Calculated properties

B2GP-PLYP-D3(BJ)//ωB97X-D3(BJ) gives the electron-induced dipolar dissociation of gaseous MoF3Cl into Cl⁻ and MoF3⁺ (remark: not checked against measurements) a minimum energy thermochemically required for the reaction at 0 K of 9.29 eV.

PBE0-D3(BJ)//ωB97X-D3(BJ) gives the gas-phase dissociative electron attachment e⁻ + Te(iPr) → Te + iPr⁻ (remark: not checked against measurements; a structure keeps a stray imaginary mode) a minimum energy thermochemically required for the reaction at 0 K of 2.47 eV.

PBE0-D3(BJ)//ωB97X-D3(BJ) gives the gas-phase dissociative electron attachment e⁻ + Y(EtCp)2 → Y(EtCp) + EtCp⁻ (remark: not checked against measurements; a ground state's spin is unsure) a minimum energy thermochemically required for the reaction at 0 K of 2.60 eV.

r2SCAN-D4//ωB97X-D3(BJ) predicts that e + LuH3 → H + LuH2+ + 2e (dissociative ionization, gas phase) (remark: not checked against measurements) has a minimum energy thermochemically required for the reaction at 0 K of 9.48 eV.

PBE0-D3(BJ)//ωB97X-D3(BJ) gives the gas-phase dissociative ionization e⁻ + In(iPr)2 → In(iPr)⁺ + iPr + 2 e⁻ (remark: not checked against measurements) a minimum energy thermochemically required for the reaction at 0 K of 7.24 eV.

CCSD(T)//ωB97X-D3(BJ) predicts that the gas-phase dissociative electron attachment e⁻ + Si(O)HMe → Si(O)Me⁻ + H (remark: not checked against measurements) has a minimum energy thermochemically required for the reaction at 0 K of 1.65 eV.

B2GP-PLYP-D3(BJ)//ωB97X-D3(BJ) gives the electron-induced fragmentation of gas-phase SnS into S⁺, a neutral tin atom and 2 outgoing electrons (remark: not checked against measurements; an atom's spin-orbit lowering may be too small) a minimum energy thermochemically required for the reaction at 0 K of 15.13 eV.

CCSD(T)//ωB97X-D3(BJ) predicts that the gas-phase dissociative electron attachment e⁻ + GeH2(OMe) → GeH(OMe) + H⁻ (remark: not checked against measurements) has a minimum energy thermochemically required for the reaction at 0 K of 1.03 eV.